Calculated properties

Formula; Symmetry; Functional; Mean energy for a set of vacant lattice sites [eV]
monoclinic Er3Zn7Ga4; C2/m, #12; r2SCAN; 1.03
tetragonal Zr2AuIn; P4/mmm, #123; r2SCAN; 1.68